According to r²SCAN+SOC, V_Ta[0] (3-fold site) in Ta2NbCN2 (No. 1) (36-atom simulation cell) has a D(E) averaged from about 0.4 eV below to about 0.4 eV above E_F of 0.262 states/eV per atom.
According to WC, CaCuO2 (P4/mmm) has a D(E) averaged from about 0.4 eV below to about 0.4 eV above E_F of 0.202 states/eV per atom.
At the r2SCAN level, Al_Ge in LaCu2Ge2 (No. 139) (25% Al substitution) shows a D(E) averaged from about 0.4 eV below to about 0.4 eV above E_F of 0.331 states/eV per atom.
At the PBE level, HfTaCN (R3m) shows a D(E) averaged from about 0.4 eV below to about 0.4 eV above E_F of 0.283 states/eV per atom.
According to r2SCAN, Zn substituting for Pt in PtPdSi2 (Pmc21) (25% Zn) has a D(E) averaged from about 0.4 eV below to about 0.4 eV above E_F of 0.273 states/eV per atom.
According to r2SCAN, V_B[0] in molybdenum tetraboride (MoB4) (No. 71) (40-atom simulation cell) has a D(E) averaged from about 0.4 eV below to about 0.4 eV above E_F of 0.182 states/eV per atom.
At the WC level, η2-AlCu shows a D(E) averaged from about 0.4 eV below to about 0.4 eV above E_F of 0.221 states/eV per atom.
According to PBEsol, germanium (Ge) has a D(E) averaged from about 0.4 eV below to about 0.4 eV above E_F of 0.041 states/eV per atom and a highest zone-center phonon frequency of the computed cell of 288.0 cm⁻¹.
At the WC level, LaScH4 (No. 166) shows a D(E) averaged from about 0.4 eV below to about 0.4 eV above E_F of 0.310 states/eV per atom.
At the PBE+rVV10L level, Zn_Al (site 1 of 3) in NbWAl6 (No. 65) (sublattice concentration 1/24) shows a D(E) averaged from about 0.4 eV below to about 0.4 eV above E_F of 0.274 states/eV per atom.
According to PBE, Zr_Hf[0] (site 3 of 4) in MgHf2Zr (No. 25) (24-atom simulation cell) has a D(E) averaged from about 0.4 eV below to about 0.4 eV above E_F of 1.017 states/eV per atom.
At the LDA level, PdCu7 (No. 47) shows a D(E) averaged from about 0.4 eV below to about 0.4 eV above E_F of 0.299 states/eV per atom.